{"compound": "bare amorphous InGaZnO4", "system": "O atom (bonded to C and Si; O-C 1.41 Å, O-Si 1.69 Å) of intact adsorbed Si(OEt)4, coverage 0.86 per nm²", "method": "r2SCAN ΔSCF on r2SCAN+rVV10 geometries", "remark": "not checked against measurements; one small patch, and a learned potential made the glass; at best metastable, as a reacted form is lower", "O 1s core-level shift relative to O bonded to C and Si in gas-phase TEOS [eV]": -0.47, "initial-state part of the O 1s shift (relative to O bonded to C and Si in gaseous Si(OEt)4) [eV]": 0.52, "final-state (screening) part of the O 1s shift (relative to O bonded to C and Si in gaseous Si(OEt)4) [eV]": -0.99}